DFT results

Formula; Symmetry; Method; Cell volume per atom [Å3/atom]
Al1 B1 N2; #187; PBE+D3(BJ); 12.2